Simulation summary

SiO2(101) (α-cristobalite) with 4.9 F nm⁻², etch step (*O)SiF3 + *Si-F → *O-*Si + SiF4(g) (SiF4 leaving, with a neighbour's F; once the site has reacted with 2 HF), 1.63 nm² cell; r2SCAN+rVV10; Bader charge of the reacting O atom at the transition state: -1.68 e; Bader charge of the reacting F atom at the transition state: -0.87 e